Simulation summary

crystal; symmetry; system; method; remark; result
AlN; -; point defect Cr_Al, q = 0, S = 3/2, approximate Cs symmetry; HSE06 hybrid DFT; -; "total net spin on aluminum atoms 0.09 electrons; total net spin on chromium atoms 2.80 electrons; total net spin on nitrogen atoms 0.11 electrons"
alpha-Al2O3; R-3c; interstitial Au, charge 0, spin 1/2, about C1 symmetry; HSE06 hybrid DFT; this charge is never the stable one; "total net spin on aluminum atoms 0.17 electrons; total net spin on gold atoms 0.24 electrons; total net spin on oxygen atoms 0.59 electrons"